Computed values

La$_2$SeSF$_2$ (P4mm) by r²SCAN (remark: signs depend on the cell's orientation) => piezoelectric stress constant (e$_{15}$) 0.27 C m⁻², piezoelectric stress constant (e$_{31}$) 0.13 C m⁻², piezoelectric stress constant (e$_{33}$) -0.50 C m⁻²
VO2F (Cc) by r²SCAN (remark: signs depend on the cell's orientation) => piezoelectric stress constant (e$_{31}$) -0.37 C m⁻², piezoelectric stress constant (e$_{32}$) 1.77 C m⁻², piezoelectric stress constant (e$_{33}$) 3.38 C m⁻², piezoelectric stress constant (e$_{35}$) -0.90 C m⁻²
Cu$_3$VTe$_2$S$_2$ (Cmm2) by r²SCAN (remark: signs depend on the cell's orientation) => piezoelectric stress constant (e$_{15}$) 0.13 C m⁻², piezoelectric stress constant (e$_{24}$) -0.19 C m⁻², piezoelectric stress constant (e$_{31}$) -0.05 C m⁻², piezoelectric stress constant (e$_{32}$) -0.17 C m⁻², piezoelectric stress constant (e$_{33}$) 0.01 C m⁻²
GeI$_2$ (P6$_3$mc) by r2SCAN+rVV10 and r2SCAN (remark: signs depend on the cell's orientation) => piezoelectric stress constant (e$_{15}$) 0.19 C m⁻², piezoelectric stress constant (e$_{31}$) 0.01 C m⁻², piezoelectric stress constant (e$_{33}$) 0.01 C m⁻²
Ca$_2$AlVO$_5$ (Cm) by r2SCAN+U and HSE06 (remark: signs depend on the cell's orientation) => piezoelectric stress constant (e$_{31}$) 0.02 C m⁻², piezoelectric stress constant (e$_{32}$) 0.53 C m⁻², piezoelectric stress constant (e$_{33}$) 0.04 C m⁻², piezoelectric stress constant (e$_{35}$) 0.30 C m⁻²
V$_2$OF$_5$ (P1) by r2SCAN+U and HSE06 (remark: signs depend on the cell's orientation) => piezoelectric stress constant (e$_{11}$) -0.02 C m⁻², piezoelectric stress constant (e$_{12}$) 0.03 C m⁻², piezoelectric stress constant (e$_{13}$) 0.07 C m⁻², piezoelectric stress constant (e$_{14}$) -0.06 C m⁻², piezoelectric stress constant (e$_{15}$) -0.07 C m⁻², piezoelectric stress constant (e$_{16}$) -0.05 C m⁻²
Na(H$_3$PO$_4$)(HSO$_4$) (P2$_1$) by r2SCAN+rVV10 and r2SCAN (remark: signs depend on the cell's orientation) => piezoelectric stress constant (e$_{14}$) -0.14 C m⁻², piezoelectric stress constant (e$_{16}$) 0.30 C m⁻², piezoelectric stress constant (e$_{21}$) 0.33 C m⁻², piezoelectric stress constant (e$_{22}$) 0.56 C m⁻², piezoelectric stress constant (e$_{23}$) 0.03 C m⁻², piezoelectric stress constant (e$_{25}$) -0.17 C m⁻²
GaPO$_4$ (C222$_1$) by r²SCAN (remark: signs depend on the cell's orientation) => piezoelectric stress constant (e$_{14}$) -0.30 C m⁻², piezoelectric stress constant (e$_{25}$) -0.33 C m⁻², piezoelectric stress constant (e$_{36}$) -0.07 C m⁻²
zinc-blende BePo (F-43m) by r²SCAN (remark: signs depend on the cell's orientation) => piezoelectric stress constant (e$_{14}$) -0.31 C m⁻²
AlTe (R3m) by r2SCAN+rVV10 and r2SCAN (remark: signs depend on the cell's orientation) => piezoelectric stress constant (e$_{15}$) 0.02 C m⁻², piezoelectric stress constant (e$_{22}$) -0.10 C m⁻², piezoelectric stress constant (e$_{31}$) 0.00 C m⁻², piezoelectric stress constant (e$_{33}$) 0.02 C m⁻²
KYSiS$_4$ (P2$_1$) by r²SCAN (remark: signs depend on the cell's orientation) => piezoelectric stress constant (e$_{34}$) -0.07 C m⁻², piezoelectric stress constant (e$_{36}$) 0.03 C m⁻²
Li$_2$EuSiO$_4$ (P3$_1$21) by PBEsol+U (remark: signs depend on the cell's orientation) => piezoelectric stress constant (e$_{11}$) 0.17 C m⁻², piezoelectric stress constant (e$_{14}$) -0.03 C m⁻²
Ni$_2$GaS$_3$ (Cc) by r2SCAN+U and PBEsol+U (remark: signs depend on the cell's orientation) => piezoelectric stress constant (e$_{11}$) -0.44 C m⁻², piezoelectric stress constant (e$_{12}$) 0.13 C m⁻², piezoelectric stress constant (e$_{13}$) 0.40 C m⁻², piezoelectric stress constant (e$_{15}$) 0.06 C m⁻², piezoelectric stress constant (e$_{24}$) -0.09 C m⁻², piezoelectric stress constant (e$_{26}$) 0.32 C m⁻²
ZrPtGe (F$\bar{4}$3m) by r²SCAN (remark: signs depend on the cell's orientation) => piezoelectric stress constant (e$_{14}$) 0.43 C m⁻²
BaPd(IO$_3$)$_4$ (P1) by r²SCAN (remark: signs depend on the cell's orientation) => piezoelectric stress constant (e$_{31}$) 0.19 C m⁻², piezoelectric stress constant (e$_{32}$) 0.21 C m⁻², piezoelectric stress constant (e$_{33}$) 1.40 C m⁻², piezoelectric stress constant (e$_{34}$) -0.45 C m⁻², piezoelectric stress constant (e$_{35}$) -0.48 C m⁻², piezoelectric stress constant (e$_{36}$) 0.02 C m⁻²
Lu$_3$Y$_{13}$O$_{24}$ (P1) by r²SCAN (remark: signs depend on the cell's orientation) => piezoelectric stress constant (e$_{21}$) -0.01 C m⁻², piezoelectric stress constant (e$_{22}$) -0.03 C m⁻², piezoelectric stress constant (e$_{23}$) 0.01 C m⁻², piezoelectric stress constant (e$_{24}$) 0.01 C m⁻², piezoelectric stress constant (e$_{25}$) 0.01 C m⁻², piezoelectric stress constant (e$_{26}$) 0.01 C m⁻²
YAgSe$_2$ (P2$_1$2$_1$2$_1$) by r²SCAN (remark: signs depend on the cell's orientation) => piezoelectric stress constant (e$_{14}$) 0.04 C m⁻², piezoelectric stress constant (e$_{25}$) -0.04 C m⁻², piezoelectric stress constant (e$_{36}$) -0.12 C m⁻²
BaAl2SiS6 (P1) by r²SCAN (remark: signs depend on the cell's orientation) => piezoelectric stress constant (e$_{21}$) 0.13 C m⁻², piezoelectric stress constant (e$_{22}$) -0.18 C m⁻², piezoelectric stress constant (e$_{23}$) -0.18 C m⁻², piezoelectric stress constant (e$_{24}$) -0.09 C m⁻², piezoelectric stress constant (e$_{25}$) -0.13 C m⁻², piezoelectric stress constant (e$_{26}$) -0.01 C m⁻²
gamma-CaP$_2$O$_6$ (Cc) by r²SCAN (remark: signs depend on the cell's orientation) => piezoelectric stress constant (e$_{31}$) -0.11 C m⁻², piezoelectric stress constant (e$_{32}$) 0.18 C m⁻², piezoelectric stress constant (e$_{33}$) 0.03 C m⁻², piezoelectric stress constant (e$_{35}$) 0.07 C m⁻²
h-YMnO$_3$ (P6$_3$cm) by r2SCAN+U and HSE06 (remark: signs depend on the cell's orientation) => piezoelectric stress constant (e$_{15}$) 0.39 C m⁻², piezoelectric stress constant (e$_{31}$) 0.02 C m⁻², piezoelectric stress constant (e$_{33}$) 0.25 C m⁻²
Mg$_2$ZnAs$_2$ (P3m1) by r²SCAN (remark: signs depend on the cell's orientation) => piezoelectric stress constant (e$_{15}$) -0.72 C m⁻², piezoelectric stress constant (e$_{22}$) -0.01 C m⁻², piezoelectric stress constant (e$_{31}$) 0.45 C m⁻², piezoelectric stress constant (e$_{33}$) -1.67 C m⁻²
SeF (P1) by r2SCAN+rVV10 and r2SCAN (remark: signs depend on the cell's orientation) => piezoelectric stress constant (e$_{21}$) 0.04 C m⁻², piezoelectric stress constant (e$_{22}$) -0.03 C m⁻², piezoelectric stress constant (e$_{23}$) -0.01 C m⁻², piezoelectric stress constant (e$_{24}$) -0.03 C m⁻², piezoelectric stress constant (e$_{25}$) -0.01 C m⁻², piezoelectric stress constant (e$_{26}$) -0.02 C m⁻²
KAl$_2$(PO$_4$)$_2$(OH)·4H$_2$O (Pba2) by r2SCAN+rVV10 and r2SCAN (remark: signs depend on the cell's orientation) => piezoelectric stress constant (e$_{15}$) -0.50 C m⁻², piezoelectric stress constant (e$_{24}$) -0.79 C m⁻², piezoelectric stress constant (e$_{31}$) -0.23 C m⁻², piezoelectric stress constant (e$_{32}$) -0.18 C m⁻², piezoelectric stress constant (e$_{33}$) -0.75 C m⁻²
natrolite (Na$_2$Al$_2$Si$_3$O$_{10}$·2H$_2$O) by r²SCAN (remark: signs depend on the cell's orientation) => piezoelectric stress constant (e$_{15}$) 0.26 C m⁻², piezoelectric stress constant (e$_{24}$) -0.13 C m⁻², piezoelectric stress constant (e$_{31}$) 0.19 C m⁻², piezoelectric stress constant (e$_{32}$) -0.15 C m⁻², piezoelectric stress constant (e$_{33}$) -0.03 C m⁻²
LiH$_2$PO$_4$ (Pna2$_1$) by r²SCAN (remark: signs depend on the cell's orientation) => piezoelectric stress constant (e$_{15}$) 0.01 C m⁻², piezoelectric stress constant (e$_{24}$) 0.17 C m⁻², piezoelectric stress constant (e$_{31}$) 0.14 C m⁻², piezoelectric stress constant (e$_{32}$) 0.14 C m⁻², piezoelectric stress constant (e$_{33}$) 0.27 C m⁻²
SrZn$_2$WN$_4$ (I$\bar{4}$2m) by r²SCAN (remark: signs depend on the cell's orientation) => piezoelectric stress constant (e$_{14}$) -0.24 C m⁻², piezoelectric stress constant (e$_{36}$) -0.38 C m⁻²
PtP2S6 (C2) by r2SCAN+rVV10 and r2SCAN (remark: signs depend on the cell's orientation) => piezoelectric stress constant (e$_{14}$) -0.01 C m⁻², piezoelectric stress constant (e$_{16}$) -0.20 C m⁻², piezoelectric stress constant (e$_{21}$) -0.19 C m⁻², piezoelectric stress constant (e$_{22}$) 0.20 C m⁻², piezoelectric stress constant (e$_{23}$) 0.01 C m⁻², piezoelectric stress constant (e$_{25}$) -0.02 C m⁻²
MgAl$_2$TeSe$_3$ (P1) by r2SCAN+rVV10 and r2SCAN (remark: signs depend on the cell's orientation) => piezoelectric stress constant (e$_{11}$) -0.04 C m⁻², piezoelectric stress constant (e$_{12}$) -0.02 C m⁻², piezoelectric stress constant (e$_{13}$) -0.04 C m⁻², piezoelectric stress constant (e$_{14}$) 0.14 C m⁻², piezoelectric stress constant (e$_{15}$) -0.02 C m⁻², piezoelectric stress constant (e$_{16}$) 0.00 C m⁻²
IrSbS (Pca2$_1$) by r²SCAN (remark: signs depend on the cell's orientation) => piezoelectric stress constant (e$_{15}$) -0.14 C m⁻², piezoelectric stress constant (e$_{24}$) -0.03 C m⁻², piezoelectric stress constant (e$_{31}$) -0.05 C m⁻², piezoelectric stress constant (e$_{32}$) 0.02 C m⁻², piezoelectric stress constant (e$_{33}$) 0.18 C m⁻²
GaRuSbO$_6$ (P4$_2$nm) by r2SCAN and HSE06 (remark: signs depend on the cell's orientation) => piezoelectric stress constant (e$_{15}$) 0.13 C m⁻², piezoelectric stress constant (e$_{31}$) 0.08 C m⁻², piezoelectric stress constant (e$_{33}$) 0.09 C m⁻²
Ba2Ag2AsP (P-6m2) by r2SCAN+rVV10 and r2SCAN (remark: signs depend on the cell's orientation) => piezoelectric stress constant (e$_{22}$) -0.04 C m⁻²
SnV3O9 (Cc) by r2SCAN+U and HSE06 (remark: signs depend on the cell's orientation) => piezoelectric stress constant (e$_{11}$) -0.11 C m⁻², piezoelectric stress constant (e$_{12}$) -0.03 C m⁻², piezoelectric stress constant (e$_{13}$) -0.03 C m⁻², piezoelectric stress constant (e$_{15}$) -0.01 C m⁻², piezoelectric stress constant (e$_{24}$) 0.00 C m⁻², piezoelectric stress constant (e$_{26}$) 0.03 C m⁻²